Calculated properties

When CmIrH6 in #166 is calculated with DFT-r2SCAN, the EFG tensor eigenvalue V_zz for Ir is -1.34 ×10²¹ V/m², the electric field gradient asymmetry η at the iridium nucleus is 0.01, the unsigned quadrupole coupling constant (QCC) of Ir is 26.5 MHz and the frequency of the uppermost Ir NQR line is 13.2 MHz. When Sr3RuO6 in #14 is calculated with DFT-r2SCAN, the elastic constant C66 is 53.6 GPa and the elastic constant C35 is -17.2 GPa. When FeNbO3F in #11 is calculated with r2SCAN+U, the rms vibrational amplitude of iron along a single axis at T = 298 K is 0.092 Å, the rms vibrational amplitude of niobium along a single axis at T = 298 K is 0.063 Å, the rms vibrational amplitude of oxygen along a single axis at T = 298 K is 0.091 Å and the rms vibrational amplitude of fluorine along a single axis at T = 298 K is 0.101 Å. We ran r2SCAN with HSE06 band edges on a Hf atom occupying a Zr lattice site (Hf_Zr) in ZrP2O7 in #58 (growth conditions giving the lowest defect formation energy) (remark: The perfect crystal gains by a distortion that a defect or a carrier set off in another calculation, so it is probably unstable at 0 K, and these numbers are for the undistorted form) and found that its E_form (E_F at midgap) is 0.20 eV. We ran DFT-r2SCAN on the 197Au Mössbauer effect in Nb4AuC2Sb in #187 and found that its Au quadrupole splitting is -3.87 mm/s, its EFG tensor eigenvalue V_zz for Au is -36.5 ×10²¹ V/m² and its electric field gradient asymmetry η at the gold nucleus is 0.00. We ran DFT-r2SCAN on the 193Ir Mössbauer effect in Ca3IrAg2 in #65 and found that its Ir quadrupole splitting is 0.29 mm/s. We ran DFT-r2SCAN on Sr2La6Cu3IrO16 in #12 and found that its Curie–Weiss temperature is -18 K. When a Mn atom occupying a Sn lattice site (Mn_Sn) in Cu2ZnSnSeS3 in #1 (growth conditions giving the lowest defect formation energy) is calculated with r2SCAN with HSE06 band edges (remark: further charges may be stable), the defect formation energy at the valence band maximum (q = 0) is 0.69 eV and the defect formation energy at the valence band maximum (q = -1) is 1.39 eV.